Simulation summary

formula; theory; remark; result
Ag(001) on top of Li3PO4(010); r²SCAN+rVV10; this method failed a lab check: a work of adhesion's change between two substrates; "work of separation 0.530 J/m²; work of adhesion (at most twice the metal's surface energy) 0.529 J/m²; contact angle 126 degrees"
Cu(111) [Fm-3m] on a SrGa4(103) [I4/mmm] substrate; r²SCAN+rVV10; -; "work of separation 2.17 J/m²; shortest distance across 2.42 Å; contact potential 0.865 eV"
Pd(001) on top of HfSiO4(101); r²SCAN+rVV10; this method failed a lab check: a work of adhesion's change between two substrates; "work of separation 1.55 J/m²; work of adhesion (at most twice the metal's surface energy) 1.55 J/m²; contact angle 105 degrees"
RhSi(110) [P213] on a ZnGeAs2(110) [I-42d] substrate; r²SCAN+rVV10; this method failed a lab check: work of separation; work of separation 1.38 J/m²
Au(100) [Fm-3m] on a PbClF(001) [P4/nmm] substrate; r²SCAN+rVV10; this method failed a lab check: work of separation; work of separation 0.496 J/m²
LaOS(201) [Cmce]/Si(110) [Fd-3m] heterointerface; r²SCAN+rVV10 with HSE06 band edges; -; "valence offset (film less substrate) -0.365 eV; conduction offset (film less substrate) 1.03 eV"
Au(111) on top of SnO2(101); r²SCAN+rVV10; this method failed a lab check: a work of adhesion's change between two substrates; "work of separation 1.03 J/m²; work of adhesion (at most twice the metal's surface energy) 1.03 J/m²; contact angle 99.3 degrees"
KH(100) [Fm-3m] on a BiOI(001) [P4/nmm] substrate; r²SCAN+rVV10; -; "work of separation 0.187 J/m²; shortest distance across 3.86 Å; interface dipole -0.517 eV"
P63/mmc MoSe2(0001) on P4/nmm SrTiN2(001); r²SCAN+rVV10 with HSE06 band edges; -; "valence offset (film less substrate) -0.600 eV; conduction offset (film less substrate) -1.12 eV"
P2/c ScNbO4(110) on P-4m2 InGaAs2(100) [zincblende (110)], fit 2; r²SCAN+rVV10; -; "work of separation 0.462 J/m²; shortest distance across 2.24 Å; interface dipole -0.465 eV"
V3B2(100) [P4/mbm] on a PdSe(001) [P42/mbc] substrate; r²SCAN+rVV10; -; "shortest distance across 2.03 Å; interface dipole -1.46 eV"
GaN(110) [F-43m] on a BaF2(110) [Fm-3m] substrate, coincidence cell 2; r²SCAN+rVV10; -; "work of separation 0.711 J/m²; shortest distance across 1.91 Å; interface dipole 2.08 eV"